Computed values

* reaction Ru(C6H6)(tmm)* → Ru(cyclo[CCHCHCHCHCH])(tmm)* + H* on Ru(0001) precovered with 10.1 O per nm², 1.59 nm² cell, tmm: trimethylenemethane: harmonic transition-state theory on optB88-vdW//rev-vdW-DF2 (remark: the same calculation in rev-vdW-DF2 missed its lab check on clean surfaces' barriers; any barrier to entering the layer is left out; may be too fast, as any rise to the separated fragments isn't counted) log10 of the reactive sticking coefficient at 300 °C, neglecting site blocking by the layer -1.9
* reaction Ir(C2H4)2(Cp)* → Ir(C2H4)(Cp)* + C2H4* on Ir(211) precovered with 7.7 CO per nm², 1.82 nm² cell: harmonic transition-state theory on RPBE//rev-vdW-DF2 (remark: any barrier to entering the layer is left out; may be too fast, as any rise to the separated fragments isn't counted) log10 of the reactive sticking coefficient at 300 °C, neglecting site blocking by the layer -24.7